DFT results

r2SCAN+rVV10 gives the reaction SiH2CH3* → SiH* + CH4(g) (elimination from an adsorbed fragment; the group's CH3 leaves with one of its own H atoms) at the two atoms of one dimer (Ge-SiH2CH3 and Ge-H) on otherwise H-covered Ge(001)-2×1 (2.56 nm² cell) (remark: not checked against measurements) an activation barrier from the start of the path of 2.76 eV, an Ea,rev (from adsorbed products) of 1.13 eV and an energetic span of the reaction path, desorption included (largest rise from any state to a later one) of 2.76 eV.

r²SCAN gives the fcc Cu Σ13 (320)[001] symmetric tilt grain boundary containing Ag (on a Cu site at a distance of 1.7 Å from the grain boundary plane, 1 solute atom per 0.69 nm² of boundary) (remark: this method missed its lab check) an E_seg vs. substitutional solute in bulk Cu (E_seg < 0: segregation favored) of -0.33 eV.